Computed values

compound & space group & theory & net magnetic moment μ [μB per atom] \\
\hline
Na3AsS4 & P63mc & r2SCAN & 0.00 \\